DFT results

According to r2SCAN+rVV10, zero-dimensional perovskite Cs4PbBr6 [R-3c] has an rms thermal displacement of Cs atoms parallel to c at 298 K of 0.171 angstrom, a r.m.s. amplitude of thermal vibration of Cs transverse to the c-axis at T = 298 K of 0.188 angstrom, an rms thermal displacement of Pb atoms parallel to c at 298 K of 0.138 angstrom, a r.m.s. amplitude of thermal vibration of Pb transverse to the c-axis at T = 298 K of 0.147 angstrom, an rms thermal displacement of Br atoms parallel to c at 298 K of 0.172 angstrom and a r.m.s. amplitude of thermal vibration of Br transverse to the c-axis at T = 298 K of 0.177 angstrom.